{"formula": "CuGaSn₃O₈", "sg": "#8", "case": "neutral O-site vacancy (site 6 of 6), supercell size: 26 atoms", "xc": "DFT-PBEsol", "N(E) within ~0.4 eV of E_F [states/eV per atom]": 0.156}
{"formula": "RhNiZn₂", "sg": "#225", "case": "neutral Zn-site vacancy, supercell size: 32 atoms", "xc": "DFT-r2SCAN", "N(E) within ~0.4 eV of E_F [states/eV per atom]": 0.516}
{"formula": "Ba₈Ir₄CuAu₃", "sg": "#160", "xc": "optPBE-vdW", "N(E) within ~0.4 eV of E_F [states/eV per atom]": 0.725}
{"formula": "Sr₂Ag₄Zn₃In", "sg": "#115", "case": "neutral Zn-site vacancy (4-fold site), supercell size: 30 atoms", "xc": "DFT-r2SCAN", "N(E) within ~0.4 eV of E_F [states/eV per atom]": 0.449}
{"formula": "TiS", "sg": "#187", "case": "Mo-on-Ti substitution, substitution level 1/18", "xc": "DFT-r2SCAN", "N(E) within ~0.4 eV of E_F [states/eV per atom]": 0.351}
{"formula": "Ti₃Te", "sg": "#223", "case": "neutral interstitial B atom, supercell size: 32 atoms", "xc": "DFT (LDA)", "N(E) within ~0.4 eV of E_F [states/eV per atom]": 1.238}
{"formula": "Nb₂TaVGe₄Sb₄", "sg": "#107", "xc": "LAK", "N(E) within ~0.4 eV of E_F [states/eV per atom]": 0.242}
{"formula": "PdNiAgIn2", "sg": "P3m1", "xc": "HISS", "N(E) within ~0.4 eV of E_F [states/eV per atom]": 0.360}
{"formula": "Pt₂Ge", "sg": "#157", "case": "Pb-on-Pt substitution (11-fold site), substitution level 1/18", "xc": "DFT-r2SCAN", "N(E) within ~0.4 eV of E_F [states/eV per atom]": 0.224}
{"formula": "Mg₃ScNi₄", "sg": "#123", "case": "neutral Sc-site vacancy, supercell size: 32 atoms", "xc": "DFT (LDA)", "remark": "doubtful: the average over energy may be far from the value at the Fermi level itself, and can even change the other way", "N(E) within ~0.4 eV of E_F [states/eV per atom]": 0.528}
{"formula": "TaIr₂RuSi₂", "sg": "#107", "xc": "HISS", "remark": "doubtful: the average over energy may be far from the value at the Fermi level itself, and can even change the other way", "N(E) within ~0.4 eV of E_F [states/eV per atom]": 0.148}
{"formula": "bcc Nb", "xc": "r²SCAN-L", "N(E) within ~0.4 eV of E_F [states/eV per atom]": 1.475}
{"formula": "Bi2Te3-type In₂Te₃", "case": "Cu-on-In substitution, substitution level 1/14", "xc": "rVV10", "N(E) within ~0.4 eV of E_F [states/eV per atom]": 0.496}
{"formula": "ordered CuSn₀.₇₅Si₀.₂₅P₂", "sg": "#5", "xc": "DFT-HSE06", "N(E) within ~0.4 eV of E_F [states/eV per atom]": 0.375}
{"formula": "NbMoN", "sg": "#129", "case": "neutral Nb-site vacancy, supercell size: 24 atoms", "xc": "DFT-r2SCAN", "N(E) within ~0.4 eV of E_F [states/eV per atom]": 0.364}
{"formula": "TiTaAl₂", "sg": "#123", "xc": "DFT-r2SCAN", "N(E) within ~0.4 eV of E_F [states/eV per atom]": 0.556}
{"formula": "Y₂RuNi₃Si₄", "sg": "#115", "case": "Ag-on-Ni substitution (4-fold site), substitution level 1/12", "xc": "DFT-HSE06", "N(E) within ~0.4 eV of E_F [states/eV per atom]": 0.280}
{"formula": "Mg₄Au₂Sn", "sg": "#166", "xc": "DFT-PBEsol", "N(E) within ~0.4 eV of E_F [states/eV per atom]": 0.337}
{"formula": "SnSb₃Te₆", "case": "freestanding sheet", "xc": "vdW-DF-cx", "remark": "doubtful", "N(E) within ~0.4 eV of E_F [states/eV per atom]": 0.372}
{"formula": "SrRh₂SiGe", "sg": "#107", "case": "As-on-Ge substitution, substitution level 1/5", "xc": "DFT-HSE06", "N(E) within ~0.4 eV of E_F [states/eV per atom]": 0.248}
{"formula": "Zr2O", "sg": "P-3m1", "xc": "DFT (LDA)", "N(E) within ~0.4 eV of E_F [states/eV per atom]": 0.409}
{"formula": "SrBiAs", "sg": "#63", "case": "neutral Sr-site vacancy, supercell size: 30 atoms", "xc": "DFT-HSE06", "remark": "doubtful", "N(E) within ~0.4 eV of E_F [states/eV per atom]": 0.324}
{"formula": "TiCu₇Al₅", "sg": "#5", "xc": "TM", "N(E) within ~0.4 eV of E_F [states/eV per atom]": 0.366}
{"formula": "HfPdSn", "sg": "#186", "case": "neutral Pd-site vacancy, supercell size: 36 atoms", "xc": "DFT-PBEsol", "N(E) within ~0.4 eV of E_F [states/eV per atom]": 0.292}